DFT results

With HSE06, we obtain for a neutral zirconium vacancy (V_Zr) (site 1 of 2) in Nb3TiZr2N6 (P3m1, No. 156) (48-atom supercell, elemental reference states) (remark: doubtful: it includes the strain energy of another functional's geometry) an E_f of 3.4 eV.

With PBEsol, we obtain for Nb8CN4 (P4/mmm, No. 123) an electronic DOS in a window of about ±0.4 eV centered on the Fermi energy of 0.580 states/eV per atom, a Hill-averaged shear modulus GH of 131.6 GPa, a VRH-averaged elastic modulus E of 340.9 GPa, an elastic modulus C11 of 576.0 GPa, an elastic modulus C12 of 140.3 GPa and an elastic modulus C13 of 137.4 GPa.

With r2SCAN, we obtain for a neutral He interstitial in Al2CO (I-42d) (32-atom cell, from the pure elements) an E_f of 2.4 eV.

With rVV10, we obtain for Al2MgSe4 (R-3m, No. 166) an electron effective mass m* of 0.16 m_0.

With r2SCAN, we obtain for Ru2NdCP (Cmcm, No. 63) an electronic DOS in a window of about ±0.4 eV centered on the Fermi energy of 0.483 states/eV per atom, a spin polarization around the Fermi energy of 20.35 % and a largest local spin magnetic moment μ_spin of 2.752 μ_B.

With PBEsol, we obtain for Al4W3 (I4/mmm, No. 139) an electronic DOS in a window of about ±0.4 eV centered on the Fermi energy of 0.646 states/eV per atom.

Calculations on the (001) surface of YAu3Ga2 (C2/m) (12.7 Å film) with HSE06 (remark: doubtful: it includes the strain energy of another functional's geometry) yield a surface energy per unit area of 1.1 J m⁻².

Calculations on a gold-for-platinum substitution (Au_Pt) in PtK3H5 (P4/mbm, No. 127) (1-in-4 replacement) with r2SCAN yield a substitutional energy of 2.5 eV.

With PET-MAD-S 1.6 (machine-learned potential), we obtain for an In4NP2As(010) slab (Cm, No. 8) (film thickness 6.0 Å) a surface energy per unit area of 0.7 J m⁻².

With PBEsol, we obtain for a Sn6CaSr(0001) slab (R-3m, No. 166) (film thickness 10.9 Å) a work function of 3.4 eV.

With HSE06, we obtain for Pt2SSe2Te (P2_1, No. 4) a computed energy gap of 1.8 eV.

With r2SCAN, we obtain for a Ni3W4(010) slab (Cm, No. 8) (film thickness 4.0 Å) (remark: doubtful: the cell's symmetry or starting geometry may have kept it from a lower structure) a work function of 4.4 eV.

With rVV10, we obtain for a silicon-for-antimony substitution (Si_Sb) in PoSbI (C2/m, No. 12) (1-in-12 replacement) a substitutional energy of 1.1 eV.

Calculations on Al4AgNi3 (Im-3m, No. 229) with r²SCAN+rVV10 yield a V/N of 13 Å3/atom.

With r²SCAN+D3(BJ)-ATM, we obtain for Pd18Ta2CdMg3 (I4mm, No. 107) a computed energy gap of 0.0 eV.

Calculations on a neutral Pd vacancy (site 1 of 3) in PtPd3Ni4Si8 (Pm) (32-atom cell) with HSE06 yield an electronic DOS in a window of about ±0.4 eV centered on the Fermi energy of 0.218 states/eV per atom.